According to OFR2, a neutral In interstitial (In_i) in In8P4As3Sb (P3m1) (48-atom cell, from the pure elements) (remark: doubtful: it includes the strain energy of another functional's geometry) has a formation energy of 1.88 eV.